Computed values

We ran HSE06 (partly with r²SCAN force constants) + T-matrix and Boltzmann transport on interstitial Mg in α-Ga2O3 (R-3c) (charge +2, no free-carrier scattering, averaged over directions) (remark: the same calculation in r2SCAN missed its lab check on dopants that give free carriers; the defect's scattering is probably a little low) and found that its lattice thermal conductivity at 300 K (1e17 defects/cm³) is 14.7 W/(m K), its lattice thermal conductivity at 300 K (1e18 defects/cm³) is 14.7 W/(m K), its lattice thermal conductivity at 300 K (1e19 defects/cm³) is 14.3 W/(m K), its lattice thermal conductivity at 300 K (1e20 defects/cm³) is 12.1 W/(m K) and its lattice thermal conductivity at 300 K (1e21 defects/cm³) is 6.95 W/(m K).
We ran HSE06 (partly with r²SCAN force constants) + T-matrix and Boltzmann transport on Sr on Ga's site in ZnInGaO4 (R3m) (ordered model, charge -1, no free-carrier scattering, 1e20 defects/cm³, averaged over directions) (remark: the same calculation in r2SCAN missed its lab check on dopants that give free carriers; the defect's scattering is probably a little low; the real, disordered material conducts heat much less well) and found that its lattice thermal conductivity at 300 K (free paths limited by boundaries to 20 nm) is 4.83 W/(m K), its lattice thermal conductivity at 300 K (free paths limited by boundaries to 100 nm) is 7.92 W/(m K) and its lattice thermal conductivity at 300 K (free paths limited by boundaries to 1000 nm) is 13.0 W/(m K).
When interstitial Cr in 3C-SiC (F-43m) (charge +1, 5 unpaired electrons, no free-carrier scattering, 1e20 defects/cm³) is calculated with r²SCAN + T-matrix and Boltzmann transport (remark: this method missed its lab check on dopants that give free carriers; the defect's scattering is probably a little low; leaves out scattering by the defect's spin or reorientation; may not be converged in the phonon mesh), the lattice thermal conductivity at 300 K (free paths limited by boundaries to 20 nm) is 27.0 W/(m K), the lattice thermal conductivity at 300 K (free paths limited by boundaries to 100 nm) is 55.1 W/(m K) and the lattice thermal conductivity at 300 K (free paths limited by boundaries to 1000 nm) is 95.8 W/(m K).